crystal  theory  excitation energy of the triplet state [eV]
hBN with C on B(-1,-2) B(0,0) N(-1,-2) N(0,-1)  ΔSCF with r²SCAN  2.82